Computed values

Task: estimate the r²SCAN+rVV10 result for a surface Si atom (bonded to 3 N, and to Br of the adsorbate; 0.2 Å below the adsorbate-free surface's top heavy atom) beside reacted HBr (split into Br (on Si) and H (on N)) on bare (0001) face of beta-Si3N4 (coverage = 0.67/nm2) (remark: the surface is metastable, as it has a lower form; other products may be lower).
Answer: min. Si-N bond distance 1.71 angstrom, d_max(Si–N) 1.79 angstrom and bond length between surface Si and adsorbate Br 2.19 angstrom